DFT results

Task: estimate the optB88-vdW result for the FePdSb4 (001) surface (P21/c) (6.4 Å thick layer).
Answer: DOS near EF (about ±0.2 eV) 0.629 states/eV per atom, degree of spin polarisation around EF -17.46 % and largest atomic spin magnetic moment 1.337 Bohr magnetons

Q: What does DFT-r2SCAN give for the (110) surface of V5Cr4Ni (P4/mmm) (6.1 Å film)?
A: The DOS near EF (about ±0.2 eV) is 1.215 states/eV per atom.

Q: What does HSE06+D3(BJ) give for TiSTe (R-3m)?
A: The DOS near EF (about ±0.2 eV) is 0.230 states/eV per atom.

Q: What does BLYP give for the Y5Ag (110) surface (P4/mmm) (10.0 Å thick layer)?
A: The DOS near EF (about ±0.2 eV) is 1.590 states/eV per atom.

Task: estimate the OFR2 result for the La3Pt2Si4 (110) surface (C2/m) (7.8 Å thick layer).
Answer: DOS near EF (about ±0.2 eV) 0.631 states/eV per atom

Task: estimate the HSEsol result for the IrRhZnSi (110) surface (F-43m) (6.3 Å thick layer) (remark: doubtful).
Answer: DOS near EF (about ±0.2 eV) 0.308 states/eV per atom

Task: estimate the r²SCAN+rVV10 result for a sheet of TaCo2Te3 (P21/m) (2 layers).
Answer: DOS near EF (about ±0.2 eV) 0.366 states/eV per atom, degree of spin polarisation around EF -42.05 % and largest atomic spin magnetic moment 1.607 Bohr magnetons

Task: estimate the HISS result for the (11-20) surface of Ti2RhN (R-3m) (5.8 Å film).
Answer: DOS near EF (about ±0.2 eV) 0.541 states/eV per atom

Q: What does DFT-PBEsol give for the Sc3As2S (10-10) surface (P-3m1) (16.3 Å thick layer)?
A: The DOS near EF (about ±0.2 eV) is 0.597 states/eV per atom.

Q: What does rMS-RPBEl give for a (110)-cut slab of PtGe2 (thickness ~11 Å, Ir replacing the outermost Pt atoms)?
A: The DOS near EF (about ±0.2 eV) is 0.452 states/eV per atom.

Task: estimate the DFT-HSE06 result for the (100) surface of PtCuAl4 (C2/m) (20.2 Å film).
Answer: DOS near EF (about ±0.2 eV) 0.313 states/eV per atom

Q: What does DFT-PBEsol give for the Ti2SnN (11-20) surface (R3m) (4.6 Å thick layer)?
A: The DOS near EF (about ±0.2 eV) is 0.731 states/eV per atom.